Computed values

The reaction O-H* + MoCl5 → O-MoCl4* + HCl at a full inhibitor layer of butylphosphonic acid (bound by BuPO3H2 + OH* → PC4H10O3* + H2O; 3.4 per nm²) on amorphous SiO2 surface with an OH density of 4.1 nm⁻² (A = 1.45 nm², P = 10 Pa) was studied in transition-state theory on optB88-vdW//r²SCAN+rVV10 (remark: not checked against measurements; a higher saddle may lie on the way; from a constrained structure, not a true saddle; one patch of a glass that a learned potential made; the slab has a lower form; with estimated vibrations), where its log10(r_net / s⁻¹) per site at 250 °C, competing reactions neglected equals -21.6, its log10(r_net / s⁻¹) per site at 400 °C, competing reactions neglected equals -16.9 and its log10(r_net / s⁻¹) per site at 550 °C, competing reactions neglected equals -13.9.
Within transition-state theory on optB88-vdW//r²SCAN+rVV10, the reaction Hf(NMe2)4 → C8H23HfN4* + H* (by C-H scission; Hf(NMe2)4 = tetrakis(dimethylamido)hafnium) at a full inhibitor layer of trichloro(propyl)silane (bound by Si(nPr)Cl3 → SiC3H7* + 3 Cl*; 1.3 per nm²) on clean W(110) (A = 1.48 nm², P = 10 Pa) (remark: not checked against measurements; assumes that the H is carried off; the inhibitors move aside, over an unknown barrier; with estimated vibrations) is found to have a log10(r_net / s⁻¹) per site at 150 °C, competing reactions neglected of 0.8, a log10(r_net / s⁻¹) per site at 250 °C, competing reactions neglected of -0.6 and a log10(r_net / s⁻¹) per site at 350 °C, competing reactions neglected of -1.6.